Calculated properties

PBEsol+D3(BJ) run on C16H14IN3Te2 (P1, no. 1) finished: calculated band gap = 1.91 eV
SCAN run on Pt2ZrS3Te3 (P3m1, no. 156) finished: calculated band gap = 0.00 eV
HISS run on Hf2Nb3Te4 (Cm), +2.4% shear strain between [001] and [010] finished: calculated band gap = 0.00 eV
evGW@r2SCAN run on As2SO2 (P1, no. 1), P1 ordering, 56% unlike pairs finished: calculated band gap = 5.08 eV
sX-LDA run on WReTe4 (tungsten rhenium telluride) (Pmmn, no. 59) finished: calculated band gap = 0.00 eV
rSCAN run on LiHg2InSe2S2 (P-4, no. 81) finished: calculated band gap = 1.00 eV
DFT (r2SCAN) run on SbAlB2P4 (P3m1) finished: calculated band gap = 0.00 eV
DFT (r2SCAN) run on NbVO5 (niobium vanadium oxide) (P4/nmm, no. 129), +2% strain along [001], no Poisson relaxation finished: calculated band gap = 2.07 eV
hybrid DFT (HSE06) run on Pd3Sn4 intermetallic (R-3m, no. 166) finished: calculated band gap = 0.00 eV
MS-B86bl run on MoZrSe3Te (Pm, no. 6) finished: calculated band gap = 0.00 eV
DFT-LDA run on Al2Ti2O7 (aluminum titanium oxide) (Fd-3m, no. 227) finished: calculated band gap = 0.42 eV
hybrid DFT (HSE06) run on perovskite YGaO3 (Pnma, no. 62) finished: calculated band gap = 5.76 eV
hybrid DFT (HSE06) run on HfCoAl5 (P4/mmm) finished: calculated band gap = 0.00 eV
MN15 run on Te2SeSO8 (Cm, no. 8), uniaxially strained by -0.5% along [010] finished: calculated band gap = 6.15 eV
HSEsol run on AgIn4 intermetallic (R-3m, no. 166) finished: calculated band gap = 0.00 eV
HISS run on Zr5Ge (zirconium germanide) (P-62m, no. 189) finished: calculated band gap = 0.00 eV
hybrid DFT (HSE06) run on Pb2Hg3SeTe4 (Immm, no. 71) finished: calculated band gap = 0.00 eV
PBEsol+DMFT run on D022 VPt3 (I4/mmm), -0.75% biaxial strain in the (100) plane finished: calculated band gap = 0.00 eV
HSE06+D3(BJ) run on V3S5Se (P3m1) finished: calculated band gap = 0.00 eV
HSE06+D3(BJ) run on monoclinic CBr4 (C2/c) finished: calculated band gap = 4.24 eV
r2SCANh run on chalcopyrite zinc germanium arsenide finished: calculated band gap = 1.08 eV [measured: band gap = 1.15 eV]
GW (G₀W₀@HSE06) run on AgBC4P4 (P-43m) finished: calculated band gap = 5.59 eV
revM11 run on Bi6S4Se2Te3 (Cm, no. 8) finished: calculated band gap = 4.89 eV
r2SCAN+rVV10 run on ordered WS0.5Te0.75Se0.75 (Pm, no. 6) finished: calculated band gap = 0.84 eV